We ran r2SCAN on InAl6P7 (I-4m2) and found that its unit cell dimension a is 3.914 Å and its lattice constant c is 38.80 Å.
When La2Ti2SiO9 (C2/m) is calculated with DD-r²SCANH, the calculated largest Eg near the Fermi energy is 4.831 eV and the calculated ε(lowest unoccupied) − ε(highest occupied) is 4.831 eV.
We ran PBEsol+DMFT on a substitutional phosphorus impurity at the oxygen site (site 2 of 2) in CaNi4O8 (R-3m) (doped with 3.12% phosphorus) and found that its maximum long-time d-shell magnetic moment in the paramagnetic phase is 1.772 μB and its largest instantaneous d-shell magnetic moment is 1.840 μB.
When a substitutional hafnium impurity at the titanium site (14-fold site) in TiW (I4/mmm) (1 in every 16 substituted) is calculated with WC, the density of states within about 0.4 eV of the Fermi energy is 1.335 states/eV per atom.
We ran PBEsol on a substitutional aluminum impurity at the magnesium site in CaMg2Rh (Pnma) (1 in every 16 substituted) and found that its density of states within about 0.4 eV of the Fermi energy is 0.494 states/eV per atom.
We ran HSE06 on K2NaNbSe4 (I-42m) and found that its unit cell dimension a is 8.144 Å, its lattice constant c is 7.383 Å, its crystal density is 3.459 g/cc, its average nearest-neighbor distance is 2.714 Å and its minimum interatomic distance is 2.406 Å.
Experimentally, ZnBi2O6 (P42/mnm) has a band gap of 1.8 eV (approximate, n-type conducting). We ran PBEsol on a (11-20) slab of ZnBi2O6 (P-31m) (8.2-Å-thick slab) and found that its calculated min. direct gap is 0.752 eV.
We ran LAK on Cs4BiSbO5 (Cm) and found that its calculated band gap is 2.99 eV.